Simulation summary

| Formula | Symmetry | Case | Theory | Result |
|---|---|---|---|---|
| La6As3PSe2 | C2/m | - | r²SCAN+SOC | mean atomic volume 29.0 Å³ per atom |
| GeTiO3 | P4mm, no. 99 | - | LAK | strong-absorption edge at α = 10 × 10⁴ cm⁻¹ 3.290 eV; optical reflectance for 589 nm light 18.01 %; 589 nm refractive index 2.474; imaginary part of the refractive index at 589 nm 0.000; 193 nm refractive index 2.678; imaginary part of the refractive index at 193 nm 1.402 |
| AuPd4Sb | R-3m, no. 166 | - | r²SCAN | density 10.79 g/cm^3; avg. NN distance r_NN 2.603 Å; lattice parameter along the a axis 4.392 Å; c lattice constant 20.58 Å; mean distance between the Pd site and its first-shell neighbors 2.734 Å |
| LaSrZn2Sn2 | P-3m1, no. 164 | - | vdW-DF3-opt2 | density of electronic states g(E) within roughly 0.2 eV on either side of the Fermi level 0.396 states/eV per atom |
| Sc5Bi4S | Immm | - | GGA-PBEsol | E_form -0.92 eV/atom |
| Fe3Co4Sn | P4/mmm, no. 123 | - | GGA-PBEsol | density 9.100 g/cm^3; avg. NN distance r_NN 2.459 Å; lattice parameter along the a axis 4.022 Å; c lattice constant 5.887 Å; mean bond length between the Sn site and its 8 nearest neighbours 2.564 Å |
| MgHgPb2As4 | I-4 | +1% biaxial strain in the (001) plane | r²SCAN | lattice parameter along the a axis 6.256 Å; c lattice constant 12.22 Å; density 6.519 g/cm^3; avg. NN distance r_NN 2.660 Å; d_min(As–first shell) 2.631 Å; maximum first-shell bond length around arsenic 2.728 Å |
| Li4FeAs2 | Immm, no. 71 | - | SOGGA | calculated band gap E_g 0.00 eV |